orthorhombic Nb3 Ta2 W1 (space group Amm2, No. 38) was studied in PET-MAD-S 1.6 (machine-learned potential), where its lowest optical phonon at the zone centre (negative if imaginary) equals 77.42 cm⁻¹.
orthorhombic indium antimony telluride (space group Immm, No. 71) (at 0.5 GPa) was studied in BLYP, where its volume equals 32.7 Å³ per atom.
Within SevenNet-0 (machine-learned potential), tetragonal Ge1 Hf1 Se4 (space group I41/a, No. 88) (uniaxially strained by +1.2% along [100]) is found to have an energy relative to the unstrained cell of 0.635 meV/atom and a uniaxial stress, positive in tension of 0.749 GPa.
Within PET-MAD-S 1.6 (machine-learned potential), Sc2Al3AgSe8 (space group Imm2) is found to have a shear modulus (Hill average) of 21.40 GPa, a Young's modulus (Hill average) of 57.91 GPa, a highest zone-centre vibration of the computed cell of 346.7 cm⁻¹, an energy of mixing from Sc5AgSe8 and Al5AgSe8 in the F-43m structure of 16.31 meV/atom, a Poisson's ratio (Hill average) of 0.353 and a longitudinal speed of sound in a polycrystal of 4.498 km/s.
Within r2SCAN, rhombohedral Ga3 Ni1 Zr2 (space group R-3m, No. 166) is found to have a volume of 16.1 Å³ per atom.
orthorhombic Cd1 Cu1 Ti1 Zn1 (space group Pmmm, No. 47) was studied in MS-B86bl, where its computed band gap equals 0.00 eV.
Ba2Cu3AgO4 (space group C2/m) (at 3 GPa) was studied in HSE06 (remark: without LO-TO splitting), where its highest zone-center phonon frequency equals 631 cm⁻¹.
monoclinic Cl2 Hg1 O2 Sn2 (space group C2/m, No. 12) was studied in r2SCAN, where its mean electron effective mass equals 0.63 electron masses.